DFT results

1. Mg/Zr co-doped rocksalt GaN with 12.5% Mg and 12.5% Zr on the cation sites, fully relaxed, single Ga$_{36}$Mg$_6$Zr$_6$N$_{48}$ SQS: PBEsol (remark: the same calculation in r2SCAN+rVV10 missed its lab check) energy relative to the wurtzite phase 467.9 meV per formula unit
2. rs-GaN with 8.33 cation% Sb, fully relaxed, single Ga$_{44}$Sb$_4$N$_{48}$ SQS: r²SCAN (remark: the same calculation in r2SCAN+rVV10 missed its lab check; a structure has almost no gap, so the k-mesh may be too coarse) energy relative to the wurtzite phase 862.4 meV per formula unit
3. sphalerite-type AlN with Lu occupying 16.7% of the cation sublattice, fully relaxed, single Al$_{40}$Lu$_8$N$_{48}$ SQS: PBEsol (remark: not checked against measurements) energy relative to the wurtzite phase 70.5 meV per formula unit
4. rock salt Al0.75Sc0.25N with Hf on 12.5% of the cation sites and compensating vacancies on 4.17% of the cation sites, stress-free, one quasi-random Al28Sc12Hf6N48 cell: LDA (remark: the same calculation in r2SCAN+rVV10 missed its lab check) energy relative to the wurtzite phase -30.3 meV per formula unit